Calculated properties

At the r²SCAN+rVV10 level, sodium yttrium sulfide (R$\bar{3}$m, #166) shows a formation energy of -2.16 eV/atom.

According to r²SCAN, Rb$_2$OsO$_4$ (P6$_3$/mcm, #193) has a volume of 17.9 Å³/atom.